DFT results

crystal; symmetry; case; method; remark; result
tetragonal Ti2ZrTa3N6; P4/mmm; -; DFT-r2SCAN; -; N(E) within ~0.4 eV of EF 0.421 states/eV per atom
tetragonal Ru3MnV2; P4/mmm; -; MGGAC; not the ground state; "N(E) within ~0.4 eV of EF 0.659 states/eV per atom; degree of spin polarisation around EF 30.25 %; largest local magnetic moment (spin contribution) 3.820 μB"
orthorhombic V5Ge; Cmmm; -; DFT-HSE06; -; N(E) within ~0.4 eV of EF 0.609 states/eV per atom
Hf2ZrGa3Al6; Fmmm; at 4 GPa; WC; -; N(E) within ~0.4 eV of EF 0.309 states/eV per atom